Simulation summary

ferroelectric orthorhombic HfO2, H interstitial defect, charge 0, spin 1/2, about C1 symmetry, nucleus: Hf with 7 O at 2.04 to 2.32 Å and 1 H at 2.30 Å, 2.3 Å from the atom with the most spin
functional: DD-PBE0 on HSE06 geometries
remark: hardly checked against measurements for such a metal; this charge is never the stable one; the electron may be partly the host's own; the orbital term is left out, and may be large; the isotropic part lacks core polarization
isotropic component of the ¹⁷⁷Hf hyperfine tensor: -8.32 MHz
¹⁷⁷Hf dipolar HFC A_dip (A∥ = A_iso + 2A_dip): 2.58 MHz